Calculated properties

SmCuAl3 [P4/nmm] by r²SCAN -> calculated density 5.29 g/cc, E_hull (compound itself excluded from the hull) 36 meV atom⁻¹, density of states at the Fermi energy 0.25 per eV per atom
Mo12Mg11O48 [C2/m, No. 12] by r2SCAN+U -> calculated density 3.81 g/cc
BiAuTe [P3m1] by r2SCAN+D4 -> calculated density 10.98 g/cc, density of states at the Fermi energy 0.349 per eV per atom
Mo3Nb2O14 [Imm2, No. 44] by r2SCAN+rVV10 -> calculated density 4.61 g/cc, E_hull (compound itself excluded from the hull) 35 meV atom⁻¹, E_coh 6.13 eV atom⁻¹
V2Ga3La3O12 [Ia-3d, No. 230] by r²SCAN -> calculated density 5.95 g/cc, E_hull (compound itself excluded from the hull) 9 meV atom⁻¹, E_coh 6.09 eV atom⁻¹
SmTaON2 [P212121] by r²SCAN -> calculated density 9.79 g/cc, E_hull (compound itself excluded from the hull) 17 meV atom⁻¹
BiRh2Sb [P21/m, No. 11] by r2SCAN+rVV10 -> calculated density 11.50 g/cc, E_coh 4.61 eV atom⁻¹, density of states at the Fermi energy 0.461 per eV per atom
Zr15Cs4C12O6 [P-3, No. 147] by r2SCAN+rVV10 -> calculated density 4.04 g/cc, E_hull (compound itself excluded from the hull) 36 meV atom⁻¹, E_coh 7.04 eV atom⁻¹, density of states at the Fermi energy 0.16 per eV per atom
Ga7Se10 [R32] by r2SCAN+rVV10 -> calculated density 4.98 g/cc, E_hull (compound itself excluded from the hull) 3 meV atom⁻¹, E_coh 3.53 eV atom⁻¹
Fe2CaP2 [I4/mmm, No. 139] by PBEsol -> calculated density 5.13 g/cc, density of states at the Fermi energy 0.38 per eV per atom
Hf2N2Te [P-3m1, No. 164] by r²SCAN -> calculated density 10.41 g/cc, E_coh 6.54 eV atom⁻¹, density of states at the Fermi energy 0.10 per eV per atom
TaNdO4 [P21/c, No. 14] by r²SCAN -> calculated density 8.13 g/cc, E_hull (compound itself excluded from the hull) 14 meV atom⁻¹
Co17Y2 [R-3m, No. 166] by r²SCAN -> calculated density 8.21 g/cc, E_hull (compound itself excluded from the hull) 0 meV atom⁻¹, E_coh 4.71 eV atom⁻¹, density of states at the Fermi energy 0.92 per eV per atom; vs measured: Co17Y2 (phase not stated): density 8.03 g/cm³
Ba2NiNbO6 [Fm-3m] by r2SCAN+U -> calculated density 6.63 g/cc, E_hull (compound itself excluded from the hull) 66 meV atom⁻¹, density of states at the Fermi energy 0.15 per eV per atom
AlBaGe [P-6m2, No. 187] by r²SCAN -> calculated density 4.61 g/cc, E_hull (compound itself excluded from the hull) -22 meV atom⁻¹, E_coh 3.74 eV atom⁻¹, density of states at the Fermi energy 0.46 per eV per atom
Sb2O5 [C2/c, No. 15] by r²SCAN -> calculated density 6.63 g/cc, E_coh 4.13 eV atom⁻¹; vs measured: density 6.7 g/cm³, cohesive energy 4.2 eV per atom
Y4SbTe4 [I4/m, No. 87] by r²SCAN -> calculated density 5.60 g/cc, E_hull (compound itself excluded from the hull) 77 meV atom⁻¹, E_coh 4.67 eV atom⁻¹, density of states at the Fermi energy 0.29 per eV per atom
KWO3 [P63/mmc] by r²SCAN -> calculated density 6.69 g/cc, E_hull (compound itself excluded from the hull) 138 meV atom⁻¹, E_coh 5.66 eV atom⁻¹, density of states at the Fermi energy 0.28 per eV per atom
Ir5Mn3 [Cmmm, No. 65] by r²SCAN -> calculated density 16.97 g/cc, E_hull (compound itself excluded from the hull) 37 meV atom⁻¹, E_coh 5.99 eV atom⁻¹, density of states at the Fermi energy 0.77 per eV per atom
AlScEr [I4/mmm, No. 139] by r²SCAN -> calculated density 5.33 g/cc, E_hull (compound itself excluded from the hull) 65 meV atom⁻¹, density of states at the Fermi energy 0.57 per eV per atom
Sc2Cu2SrBa2O5Se2 [Cmmm, No. 65] by r²SCAN -> calculated density 5.76 g/cc, E_coh 5.56 eV atom⁻¹
CdMg4Te5 [P21, No. 4] by r2SCAN+rVV10 -> calculated density 4.18 g/cc, E_hull (compound itself excluded from the hull) 2 meV atom⁻¹, E_coh 3.02 eV atom⁻¹
SnZnGeO5 [Pnnm, No. 58] by r²SCAN -> calculated density 5.09 g/cc, E_hull (compound itself excluded from the hull) 99 meV atom⁻¹, E_coh 4.56 eV atom⁻¹
CrLiF6 [P-1, No. 2] by r2SCAN+U+rVV10 -> calculated density 2.74 g/cc, E_hull (compound itself excluded from the hull) 27 meV atom⁻¹